Computed values

Ag5O10P2 in P-1 was studied in DFT (r2SCAN), where its electrons per atom (filled shells, Ag 4d) equals 9.4, its band centre from the valence band top (filled shells, Ag 4d) equals -3.33 eV, its electrons per atom (filled shells, P 3p) equals 1.1, its band centre from the valence band top (filled shells, P 3p) equals -6.16 eV, its electrons per atom (filled shells, O 2p) equals 5.0 and its band centre from the valence band top (filled shells, O 2p) equals -3.99 eV. C4H12I3O2S2Tl in C2/c was studied in r2SCAN+rVV10, where its calculated band gap equals 2.14 eV. Within DFT (r2SCAN), RhTa3 in Pm-3n is found to have a plasma frequency of 3.80 eV, a rms Fermi velocity of 5.01 ×10⁵ m/s and a resistivity times mean free path of 17.6 ×10⁻¹⁶ Ω m². Ta6Nb3Mo in P21/m was studied in DFT (r2SCAN), where its nearest neighbours (Ta–Mo) equals 2.76 Å, its nearest neighbours (Ta–Nb) equals 2.82 Å and its nearest neighbours (Ta–Ta) equals 2.83 Å. Zr5As3S in P63/mcm was studied in DFT (r2SCAN), where its wavelength (dip in reflectance) equals 390 nm and its reflectance (dip in reflectance) equals 37 %. La2PtZn4Ga3 in P-4m2 was studied in DFT (r2SCAN), where its states at the Fermi level equals 0.53 per eV per atom. Within DFT (r2SCAN), ZnPt5Ge in P4/mmm is found to have an interband ε2 (3 eV) of 13 and an interband ε2 (5 eV) of 6.1. Cu3Ru6Sb8 in P-3m1 was studied in DFT (r2SCAN) (remark: metallic, and in good metals electrons carry most of the heat), where its bulk over shear modulus equals 1.81, its longitudinal sound speed equals 5.15 km/s, its transverse sound speed equals 2.90 km/s, its mean sound speed equals 3.23 km/s, its Debye temperature equals 362 K and its minimum lattice thermal conductivity equals 0.87 W/(m K). Pt5La in P6/mmm was studied in DFT (r2SCAN), where its mean Bader charge (La) equals 1.80 e and its mean Bader charge (Pt) equals -0.36 e. Within r2SCAN+rVV10, La4SrSe5 in C2/m is found to have an absorption of a small sphere in water (400 to 700 nm) of 23 μm²/μm³ and an absorption of a small sphere in water (700 to 1350 nm) of 27 μm²/μm³. Within r2SCAN+rVV10, GaY4Te2Se in P2/m is found to have an electrons per atom (filled shells, Y 4d) of 2.1, a band centre from the Fermi level (filled shells, Y 4d) of -2.94 eV, an electrons per atom (filled shells, Ga 4s) of 1.2, a band centre from the Fermi level (filled shells, Ga 4s) of -6.14 eV, an electrons per atom (filled shells, Ga 4p) of 2.6 and a band centre from the Fermi level (filled shells, Ga 4p) of -1.25 eV. Bi2CuY6 in P-62m was studied in r2SCAN+rVV10, where its net spin moment (with spin-orbit coupling) equals 5.41 μB per formula unit.